Simulation summary

1. Zr₃MoN₅ [Cm]: DFT-r2SCAN density 6.92 g/cm³, energy above competing phases 57 meV/atom, cohesive energy 6.66 eV/atom, states at Fermi level 0.16 per eV per atom
2. Mn₂Sc₂S₅ [I-4]: r²SCAN+rVV10 density 3.18 g/cm³, cohesive energy 5.13 eV/atom